Calculated properties

wurtzite indium nitride(11$\bar{2}$0) surface, film 7.2 angstroms in thickness by PW91 (remark: doubtful: it includes the strain energy of another functional's geometry) → surface energy 1.26 J/m^2
RuNiAl3 [I4mm], (100) surface, 9.2 Å film by GGA-PBE (remark: doubtful: it includes the strain energy of another functional's geometry) → surface energy 2.27 J/m^2
CuAlNCl(11$\bar{2}$0) surface [P3m1], film 4.9 angstroms in thickness by SevenNet-l3i5+D3(BJ) (machine-learned potential) → surface energy 1.17 J/m^2
orthorhombic magnesium germanium nitride(1 0 0) surface, film 8.2 angstroms in thickness by GGA-PBEsol → surface energy 1.74 J/m^2